Formula, Symmetry, Case, Theory, Remark, Effective formation energy at low temperature (stoichiometric crystal) [eV]
Al4Ca, I4/mmm, interstitial Al, RPBE + dilute-defect thermodynamics, not checked against measurements, 1.78
trigonal Al3 Cu2, "P-3m1, No. 164", "vacant Al site, the 1a Al site", PBEsol + dilute-defect thermodynamics, not checked against measurements, 0.62
Al2Lu, Fd-3m, "interstitial Lu, having pushed one Al off its site", RPBE + dilute-defect thermodynamics, not checked against measurements; may not be converged with the cell's size, 4.54
tetragonal Al3 Os2, "I4/mmm, No. 139", antisite Al on the Os sublattice, r²SCAN + dilute-defect thermodynamics, not checked against measurements, 1.32
hexagonal palladium silicide, "P-62m, No. 189", interstitial Si, PBEsol + dilute-defect thermodynamics, "not checked against measurements; the crystal distorts easily, so it may depend on the cell; a host atom left its site as it relaxed; may not be converged with the cell's size; may depend on the cell's size", 0.92
cubic Al2 La1, "Fd-3m, No. 227", interstitial Al, r²SCAN + dilute-defect thermodynamics, not checked against measurements, 3.03
W5Si3, I4/mcm, "Si on W's site, the 16k W site", RPBE + dilute-defect thermodynamics, not checked against measurements, 2.12
cubic Al3 Lu1, "Pm-3m, No. 221", vacant Al site, r²SCAN + dilute-defect thermodynamics, not checked against measurements, 1.29